Simulation summary

MnTi3Se6 [#148] | r2SCAN meta-GGA | ρ × λ (worst axis): 169 ×10⁻¹⁶ Ω m² | spin polarization of the current: -94 %
ordered Ba0.25Ca0.75Te [#194] | r²SCAN+rVV10 | modulus of rigidity: 23.7 GPa | elastic modulus: 59.0 GPa | transverse contraction ratio: 0.25 | theoretical density: 4.63 g/cm3 | bulk modulus: 38.6 GPa | universal anisotropy index A^U: 0.19
ZrMn2Al5 [#139] | r2SCAN meta-GGA | 4d orbital population per Zr atom (occupied states): 3.6 | band center ε_4d − EF of occupied Zr states: -2.34 eV | 3d orbital population per Mn atom (occupied states): 5.9 | band center ε_3d − EF of occupied Mn states: -2.42 eV | 3p orbital population per Al atom (occupied states): 2.2 | band center ε_3p − EF of occupied Al states: -3.70 eV
Y4IrAg [F-43m] | r2SCAN meta-GGA | ε1 at 633 nm: 2.5 | imaginary dielectric function ε2(633 nm): 20
Ba2Rh4InSn3 [#115] | r2SCAN meta-GGA | ρ × λ (worst axis): 37.0 ×10⁻¹⁶ Ω m²
Hf4ZrN4 [I4/m] | r2SCAN meta-GGA | shortest Hf–N bond length: 2.20 Å | shortest Zr–N bond length: 2.33 Å
C11H17NO9Zn [#1] | r²SCAN+rVV10 shifted to the HSE06 gap | energy at which direct absorption first reaches 1 per micrometre: 4.41 eV | calculated excess of the optical onset over the energy gap: 0.03 eV | energy at which direct absorption first reaches 10 per micrometre: 4.57 eV | α_dir(589 nm): 0.00 per μm | maximum theoretical PV efficiency for a 0.5-micrometer-thick absorber (direct absorption only): 0.0 %
La3Cu [#63] | r2SCAN meta-GGA | elastic stiffness constant C44: 4.1 GPa | elastic stiffness constant C55: 13.7 GPa | elastic stiffness constant C66: 12.6 GPa
RbPaIrO6 [Imma] | r2SCAN meta-GGA | unsigned on-site spin magnetic moment (Ir, w/ SOC): 0.85 Bohr magnetons | net spin moment μS from a spin-orbit calculation: 0.08 μB per formula unit
CoRh2Pt8 [#12] | r2SCAN meta-GGA | N(EF) including spin-orbit coupling: 1.15 per eV per atom | cohesive energy per atom with spin-orbit coupling (SOC): 5.18 eV per atom
C4H8Cl4NOP [P21/c] | r²SCAN+rVV10 | phosphorus electric field gradient (Vzz): -6.94 ×10²¹ V/m² | asymmetry parameter of the electric field gradient at P: 0.47 | oxygen electric field gradient (Vzz): 7.77 ×10²¹ V/m² | asymmetry parameter of the electric field gradient at O: 0.01 | O NQCC (absolute value): 4.81 MHz | highest-frequency O NQR line: 1.44 MHz
NaOCN [#160] | r2SCAN meta-GGA | electronic band gap at the r2SCAN level without SOC: 4.99 eV
CaRhIrGe2 [#119] | r2SCAN meta-GGA | bulk modulus B: 121 GPa
FrTbTe2 [#166] | r²SCAN+rVV10 | shortest Tb–Te bond length: 3.11 Å | shortest Fr–Te bond length: 3.84 Å
Ca2IrCuGa [#44] | r2SCAN meta-GGA | mean imaginary dielectric constant ε₂ due to interband transitions at wavelengths of 800 to 2500 nm: 27
V6Mo5Ru [#71] | r2SCAN meta-GGA | bulk modulus B: 245 GPa